Task: estimate the BEEF-vdW result for Li2MgAl (#216) (compare: mixture).
Answer: E_f (BEEF-vdW) -0.108 eV atom⁻¹, BEEF-vdW ensemble standard deviation of the formation energy 0.093 eV atom⁻¹, uncertainty in the energy above the competing-phase mixture 24 meV/atom and ensemble probability of stability against decomposition into its competing phases 13 %

Q: What does BEEF-vdW give for LiNiF3 (#44) (compare: mixture)?
A: The E_f (BEEF-vdW) is -2.313 eV atom⁻¹, the BEEF-vdW ensemble standard deviation of the formation energy is 0.232 eV atom⁻¹, the uncertainty in the energy above the competing-phase mixture is 14 meV/atom and the ensemble probability of stability against decomposition into its competing phases is 1 %.

Task: estimate the BEEF-vdW result for Sr2MgGe2 (#127) (compare: mixture).
Answer: E_f (BEEF-vdW) -0.468 eV atom⁻¹, BEEF-vdW ensemble standard deviation of the formation energy 0.103 eV atom⁻¹, uncertainty in the energy above the competing-phase mixture 14 meV/atom and ensemble probability of stability against decomposition into its competing phases 0.0 %

Q: What does BEEF-vdW give for Ba5Ca3Nb9O27 (#146) (compare: mixture)?
A: The E_f (BEEF-vdW) is -2.841 eV atom⁻¹, the BEEF-vdW ensemble standard deviation of the formation energy is 0.298 eV atom⁻¹, the uncertainty in the energy above the competing-phase mixture is 13 meV/atom and the ensemble probability of stability against decomposition into its competing phases is 0.0 %.

Q: What does BEEF-vdW give for CaHf2S4 (P2/m) (compare: mixture)?
A: The E_f (BEEF-vdW) is -1.700 eV atom⁻¹, the BEEF-vdW ensemble standard deviation of the formation energy is 0.157 eV atom⁻¹, the uncertainty in the energy above the competing-phase mixture is 16 meV/atom and the ensemble probability of stability against decomposition into its competing phases is 0.0 %.

Task: estimate the BEEF-vdW result for ScBC (#187) (compare: mixture).
Answer: E_f (BEEF-vdW) -0.602 eV atom⁻¹, BEEF-vdW ensemble standard deviation of the formation energy 0.116 eV atom⁻¹, uncertainty in the energy above the competing-phase mixture 60 meV/atom and ensemble probability of stability against decomposition into its competing phases 38 %